Simulation summary

Compound & Symmetry & System & Theory & Remark & Result \\
\hline
lead thiosilicate & Ama2, no. 40 & - & SevenNet-0 (machine-learned potential) & - & formation energy -0.62 eV per atom \\
Y$_2$SeH$_4$ & R$\bar{3}$m, no. 166 & - & MACE-MPA-0 (machine-learned potential) & - & Voigt–Reuss–Hill shear modulus 56.48 GPa; aggregate Young's modulus Y (VRH) 135.6 GPa; elastic stiffness coefficient c$_{11}$ 172.0 GPa; elastic stiffness coefficient c$_{12}$ 45.40 GPa; elastic stiffness coefficient c$_{13}$ 21.66 GPa; elastic stiffness coefficient c$_{33}$ 160.4 GPa \\
Cs2PbZn2S4 & C2/m & +1.6% biaxial strain in the (001) plane & r²SCAN & - & calculated E$_g$ (direct) 2.090 eV \\
urea phase IV (CH$_4$N$_2$O) & - & at 2 GPa & RS-DDH & - & calculated band gap E$_g$ 8.80 eV \\
Zn$_2$Pu & Fd$\bar{3}$m, no. 227 & - & LDA & - & elastic stiffness coefficient c$_{44}$ 22.62 GPa; maximum atom-resolved spin moment 4.864 μB; isotropic Poisson ratio (VRH) 0.337; longitudinal sound velocity v$_l$ (polycrystalline) 3.337 km/s; transverse acoustic velocity v$_T$ in polycrystalline form 1.654 km/s; θ$_D$ from elastic constants 215.0 K \\
TiHfAsSb & P3m1, no. 156 & P3m1-ordered, unlike-pair fraction 38% & optB88-vdW & doubtful: it includes the strain energy of another functional's geometry & energy relative to the P63mc ordering -104.5 meV per atom \\
GaNi$_2$Mo & P4/mmm, no. 123 & - & PET-OMat-S (machine-learned potential) & - & average volume per atom 12.7 Å3/atom \\
Ga$_3$PAs$_2$ & P$\bar{3}$m1, no. 164 & - & PBEsol+D3 & - & density of states N(E) averaged over approximately E$_F$ ± 0.2 eV 0.450 states/eV per atom \\
Ta$_2$TiYO$_8$ & P2, no. 3 & - & HSE & - & maximum atom-resolved spin moment 0.880 μB \\
InBN$_2$ & R3m, no. 160 & - & optB88-vdW & - & effective mass of electrons 0.16 m₀ \\
rubidium orthosilicate & P$\bar{1}$, no. 2 & - & LDA & - & calculated band gap E$_g$ 2.46 eV \\
Cd$_2$Ge$_2$PAs$_3$ & C2, no. 5 & - & SevenNet-l3i5 (machine-learned potential) & - & bulk modulus B$_0$ 55 GPa \\